Simulation summary

PBE0-D3(BJ)/SMD//B3LYP-D4 gives the wet-etch step in which aqueous HF2⁻ and NH4⁺ together break the Ge-Si bond of the SiGe model Ge(SiH3)2(OH)-SiH3 (reactants plus 3 explicit H2O, preformed etchant complex conc. 1 M, direct non-adduct route) (remark: this method missed its lab check) a Gibbs energy of the reactant complex relative to the separated reactants (25 °C) of 15.1 kJ/mol, a Gibbs energy of the intermediate relative to the separated reactants (with the bond broken and a new group on the center, 25 °C) of 152.9 kJ/mol and a Gibbs energy of the product complex relative to the separated reactants (25 °C) of 19.0 kJ/mol.
rev-vdW-DF2 predicts that the reaction Si3H8* → SiH3SiH2SiH2* + H* on Si-terminated TaSi2(10-12) precovered with 15.7 F per nm² (1.53 nm² cell) (remark: this method missed its lab check on clean surfaces' barriers; the surface itself rearranges; the layer rearranges into a lower form than its reference; an adsorbed state may be short-lived; it may split as it lands; the layer has a lower arrangement that the search missed; counts from the reactant's rearranged layer; the search may have missed a lower arrangement of the layer; may include a further rebuilding of the surface) has an activation barrier from the adsorbed reactant of 0.85 eV.
harmonic transition-state theory on rev-vdW-DF2 gives HCHO(ads) → HCO(ads) + H(ads) on Me-amd-precovered (3.1 nm⁻²) Ru(0001) (1.59 nm² cell, Me-amd: N,N'-dimethylacetamidinate) (remark: this method missed its lab check on clean surfaces' barriers; an adsorbed state may be short-lived) a log10 of the backward rate constant in s⁻¹ (300 °C, per site at unit coverages) of 8.8.
PBE0-D3(BJ)//ωB97X-D3(BJ) gives Cl atom loss on electron ionization of gaseous MgCl(NiPr2) leaving a rearranged Mg(NiPr2)⁺ cation and 2 free electrons (remark: not checked against measurements) a thermochemical threshold energy at 0 K of 11.32 eV.
r2SCAN on HSE06 geometries gives a beryllium substitutional neighboring a germanium substitutional (Be_C–Ge_C) in cubic diamond (carbon) (charge -1, spin 1/2, about C3v symmetry, nucleus: Ge with 3 C at 1.80 Å and 1 Be at 1.88 Å, part of the defect and with the most spin) (remark: the isotropic part lacks core polarization) an isotropic ⁷³Ge hyperfine coupling a of -281 MHz and an axial ⁷³Ge hyperfine coupling b (A∥ = a + 2b) of -26.0 MHz.
DD-r2SCAN predicts that nitrogen at the carbon position neighboring the carbon vacancy (N_C–V_C) in 4H-silicon carbide (first defect on the hexagonal (h) and second on the cubic (k) C site, net magnetic moment 1 μB when the charge is 0 and 0 μB when it is -1) has a mass-weighted displacement ΔQ between the charge states (0/-1) of 1.28 amu^½ Å and a largest displacement of an atom between the charge states (0/-1) of 0.19 Å.
DD-PBE0 on HSE06 geometries predicts that calcium at the aluminum position (Ca_Al) in α-aluminum oxide (charge +2, spin 3/2, about C3 symmetry, nucleus: O with 3 Al at 1.87 to 1.95 Å, 1 O at 2.14 Å and 1 Ca at 2.16 Å, 2.14 Å from the atom with the most spin, mean of 3 alike) (remark: the ground state is unsure) has an isotropic ¹⁷O hyperfine coupling a of -23.4 MHz, an axial ¹⁷O hyperfine coupling b (A∥ = a + 2b) of -25.3 MHz, a quadrupole coupling eQVzz/h of ¹⁷O of -7.40 MHz and a net spin on the atom (in its Voronoi cell) of 0.453 electrons.
RPBE ΔSCF on r2SCAN+rVV10 geometries predicts that a C atom (bonded to H and 2 C, and to Ni of the surface) of intact adsorbed RuCp2 on bare (010) surface of NiSi (space group Pnma, b < a and b < c) (surface coverage 0.89 nm⁻²) (remark: its lab check passed, but had no case like this; the thin slab distorts; the surface is metastable, as it has a lower form; partly dissociated, with a bond stretched by over 18%) has a core-level C 1s binding energy (from the Fermi level, calibrated to one measured line) of 284.18 eV.
HSE06 on r2SCAN geometries gives an O atom (bonded to 2 In and 3 Zn; to 1 In and 3 Zn without the defect; 3.54 Å from the defect) at an O vacancy holding one H (charge +1; as H on metal; the missing O was bonded to 1 Ga and 3 Zn; nearest metals Zn at 1.8 Å, Zn at 2.0 Å, Zn at 2.3 Å, Ga at 2.9 Å and Zn at 3.4 Å) in a-InGaZnO (In:Ga:Zn = 2:1:3) (remark: such values missed their lab check; a learned potential made the glass) a quadrupole coupling C_Q of ¹⁷O of 1.68 MHz.
RPBE on rescaled r2SCAN geometries gives sulfur trapped by the carbon vacancy in titanium carbide (TiC) [Fm-3m, #225] (S coordinated by 6 Ti, vacancy formation energy included, S from H2S releasing H2, removed C referenced to elemental C) (remark: not checked against measurements) a solution energy (without zero-point energy) of 0.29 eV and a solution energy (with zero-point energy from r2SCAN) of 0.24 eV.
r2SCAN ΔSCF on r2SCAN+rVV10 geometries gives a surface Mo atom (bonded to H and 10 Mo; level with the adsorbate-free surface's top heavy atom) beside intact adsorbed Ta(NtBu)(NEt2)3 on pristine Mo(110) (surface coverage 0.65 nm⁻²) (remark: its lab check passed, but had no case like this) a core-level Mo 3d5/2 binding energy (from the Fermi level, calibrated to one measured line) of 227.62 eV, a core-level Mo 3d5/2 binding-energy shift (relative to the substrate's own line) of -0.27 eV, an initial-state part of the Mo 3d5/2 shift (relative to the substrate's own line) of -0.15 eV and a final-state (screening) part of the Mo 3d5/2 shift (relative to the substrate's own line) of -0.12 eV.
r2SCAN predicts that an O atom (bonded to 3 Ga; 3.91 Å from the defect) at interstitial H (charge -1; as a hydroxyl; nearest metals Ga at 2.4 Å, Ga at 2.5 Å, Ga at 2.8 Å, Ga at 3.0 Å and Ga at 3.0 Å) in amorphous Ga2O3 (remark: not checked against measurements; a learned potential made the glass; metals trap two of the electrons; includes a lasting rearrangement of the glass; without the cell's charged background, about 0.2 eV higher per unit of positive charge; with the core hole its sign may differ) has an initial-state O 1s binding-energy shift (relative to its element's mean in the defect-free film) of -0.47 eV and an initial-state O 1s binding-energy shift (relative to the same atom without the defect) of -0.25 eV.
HSE06 on r2SCAN geometries predicts that an O atom (bonded to 1 In and 2 Ga; 3.04 Å from the defect) at an O vacancy with one H 2.7 Å away (charge -1; as H on metal; the missing O was bonded to 1 Ga and 2 Zn; the metals nearest to the vacant site are Ga at 1.4 Å, Zn at 1.8 Å, Ga at 2.9 Å, Zn at 3.4 Å and Ga at 3.7 Å) in amorphous InGaZnO4 of low density (5.53 g/cm³) (remark: such values missed their lab check; a learned potential made the glass; metals trap two of the electrons, and in HSE06 such forms are almost never as stable as charge +1) has a quadrupole coupling C_Q of ¹⁷O of 5.18 MHz.
HSE06+D3(BJ)//r2SCAN+rVV10 gives Pt_2 on single-layer MoSe2 (not reacted with the substrate) (remark: the same calculation in r2SCAN+rVV10 missed its lab check; the flat form isn't level) an energy of the heaped or upright form less the flat-lying form of 0.78 eV.
HISS predicts that fluorine in an interstitial position neighboring oxygen in an interstitial position (F_i–O_i) in c-silicon (M_tot = 1 μ_B at q = 0, M_tot = 0 μ_B at q = -1, metastable state at q = 0) (remark: one charge is never the lowest (negative U)) has a mass-weighted displacement ΔQ between the charge states (0/-1) of 2.31 amu^½ Å and a largest displacement of an atom between the charge states (0/-1) of 0.27 Å.
PBEsol with spin–orbit coupling + Landauer transport gives interstitial O at the asymmetric 35.4° grain boundary (1 -4 1)/(-11 -4 5) (Σ27) in fcc Ir (site ranked 2 of 123 from the most stable by a learned potential, 1.06 solute atoms per nm²) (remark: the same calculation in r2SCAN missed its lab check on pure metals' clean boundaries; the solute changed the boundary's structure) a specific resistance added to the clean boundary's of 0.010 fΩ m², a specific resistance of 0.658 fΩ m², a mean electron reflection probability (incident from the (1 -4 1) grain) of 56.1 %, a mean electron reflection probability (incident from the (-11 -4 5) grain) of 55.8 % and a Landauer conductance per area of 0.8504 ×10¹⁵ S/m².
PBEsol on HSE06 geometries predicts that fluorine at the oxygen position neighboring nitrogen at the oxygen position (F_O–N_O) in cubic yttria (charge +1, spin 1/2, about C1 symmetry, nucleus: Y with 5 O at 2.21 to 2.32 Å and 1 N at 2.48 Å, 2.48 Å from the atom with the most spin) has a net spin on the atom (in its Voronoi cell) of 0.031 electrons.
TASK predicts that C on O's site near the interface of amorphous HfO2 on amorphous In2O3 (2.3 Å into the amorphous In2O3 from interface 1) (remark: one site in one model; the glass itself may hold the carrier; includes a wider rearrangement of the stack; a lower state of another sort isn't counted; an unsure charge correction; the same calculation in HSE06 missed its lab check) has a transition level above valence band of amorphous In2O3 (+6/+4) of 1.74 eV.
scalar-relativistic CCSD(T) gives an isolated pair of neutral Kr and Rh atoms (lowest electronic state found, head-on collision, by centre-of-mass energy) (remark: not checked against measurements) a distance of closest approach (at 3000 eV) of 0.4657 Å.
LC-ωPBE-D3(BJ)/SMD//B3LYP-D4 with no outer waters gives the aqueous conversion of [Ca(C2H4NO2)(OH)(H2O)5] (capped trigonal prismatic, singlet, ligand bound by 1 carboxyl O) to [Ca(C2H4NO2)(OH)(H2O)4] (octahedral, singlet, ligand bound by 1 carboxyl O) (balanced by liquid water; ligand, in any protonation state: glycinate) (remark: not checked against measurements) a standard Gibbs energy change at 25 °C of 5.5 kJ/mol.
r2SCAN on r2SCAN+rVV10 geometries gives a C atom (bonded to 2 C and N) of intact adsorbed aniline on Cu2O(111) (clean surface) (surface coverage 0.81 nm⁻²) (remark: another termination may be more stable; the surface is metastable, as it has a lower form; includes a rearrangement of the slab; less sure, as electrons probably drifted into a level that the hole pulls down) a Bader charge of C (with the core hole, counting its charge) of -0.89 e and an adsorbate's gain of Bader electrons with the core hole (which overstates the charge transfer) of 0.25.
r2SCAN predicts that cleavage fracture on (10-11) planes in lithium tantalate (LiTaO3) [R3c, #161] (LiNbO3-type structure, corrugated cut with sides interlocking by 0.60 Å, O outermost on both sides) (remark: not checked against measurements; this cut was chosen for its relaxed work, and a flat one may break fewer bonds) has a peak traction (in rigid separation) of 35.4 GPa and an opening at the peak traction of 0.6 Å.
PBEsol on HSE06 geometries predicts that Al on Ge's site next to a vacancy of O in α-quartz GeO2 [P3121] (charge 0, spin 1/2, about C1 symmetry, nucleus: Ge with 3 O at 1.76 to 1.78 Å, with the most spin) has a quadrupole coupling eQVzz/h of ⁷³Ge of -8.02 MHz and a net spin on the atom (in its Voronoi cell) of 0.562 electrons.
non-spin-polarized r2SCAN+rVV10//rev-vdW-DF2 in VASP gives the SiCl2* → SiCl* + Cl* reaction on HfSi(210) (remark: the same calculation in rev-vdW-DF2 missed its lab check; these minima needn't be the lowest) a forward barrier from the local minimum just before the transition state of 0.170 eV and a reverse barrier from the local minimum just after the transition state of 0.462 eV.
r2SCAN predicts that Bi on In's site in bixbyite In2O3 [Ia-3] (C2-symmetric In site, charge +2) has an on-site force constant of Bi (softest direction) of 26.2 eV/Å², an on-site force constant of Bi (intermediate direction) of 29.3 eV/Å² and an on-site force constant of Bi (stiffest direction) of 32.4 eV/Å².
HSE06 on r2SCAN geometries predicts that an H atom (neighbours Ga at 1.89 Å (which has 4 O), Ga at 1.97 Å (4 O), In at 1.99 Å (5 O); nearest O at 2.42 and 2.46 Å) at interstitial H (charge -1; as H on metal; nearest metals Ga at 1.9 Å, Ga at 2.0 Å, In at 2.0 Å, Zn at 2.6 Å and In at 3.3 Å) in a-InGaZnO (In:Ga:Zn = 2:3:1) (remark: such values missed their lab check, which had only other elements; a learned potential made the glass; usually not the lowest form at this charge) has a quadrupole coupling C_Q of ²H of -0.038 MHz and a field-gradient asymmetry η of 0.68.
LAK on r2SCAN geometries predicts that an O atom (bonded to 1 In and 2 Ga at 1.87 to 2.11 Å) in amorphous In-Ga-O with In:Ga = 1:2 (melt-quench model no. 7, without defects) (remark: such values missed their lab check; a learned potential made the glass) has a quadrupole coupling C_Q of ¹⁷O of 4.77 MHz.
PBEsol on r2SCAN geometries predicts that one impact of a neutral 50 eV Ar atom on bare Cu(111) surface (normal incidence, impact line 1.39 Å from one top Cu atom and 1.43 Å from another top Cu atom, slab at 0 K) (remark: not checked against measurements; a longer run might end differently; one trajectory, not a mean) has a lasting energy change (of the relaxed slab and whatever left it, at rest, over the untouched slab and the free projectile) of 2.24 eV.
rev-vdW-DF2 predicts that cleavage of hydrogen from surface-bound CH2CHC, with CHCHC and H both staying adsorbed, on Ni2Al3(10-11) terminated by aluminum has a C-H distance in the transition state (breaking bond) of 1.59 Å, a magnitude of the transition state's imaginary frequency (rigid slab) of 1201 cm-1, a net Bader charge on the adsorbate in the transition state of -3.13 e and a zero-point correction to the forward barrier of -0.19 eV.
RPBE//r2SCAN+rVV10 predicts that the etch step *WBr4 + *Br → WBr5(g) (the W is an adatom, and takes Br from the terrace) on (110) surface of tungsten carrying 3.5 Br per nm² on the terrace (periodic surface cell, 1.13 nm² in area) (remark: not checked against measurements; other bonds change too) has a reaction energy (to the adsorbed products, before desorption) of 0.61 eV.
optB88-vdW on rev-vdW-DF2 geometries predicts that an ordered monolayer of the carboxylic acid C13H26O2 (R-COOH → RCOO* + H*, R = dodecyl, H* on a surface anion) on bare tetragonal SrTiO3(001), TiO2-ended (packing density 3.3 molecules/nm², 1 per supercell) (remark: this kind of calculation missed its lab check; such changes were mostly too negative) has a change in work function on coating (the step in the vacuum level, with no band bending) of -0.94 eV.
rev-vdW-DF2//r2SCAN+rVV10 predicts that the etch step *NH2 + *NH → *N + NH3(g) (NH3 forming from NH2 and a neighbouring NH; once the site has reacted with 3 HBr) on uncovered AlN (10-10) crystal face (simulation box with 0.93 nm² in-plane area) (remark: not checked against measurements; a better way to the gas may need less; the initial surface may have a lower form) has an overall barrier (largest rise from any state to a later one, desorption included) of 4.07 eV.